First-principles data

GW (G₀W₀@PBEsol) gives KNa$_2$O$_4$V (space group I-42m, tetragonal) a calculated bandgap energy of 7.0 eV.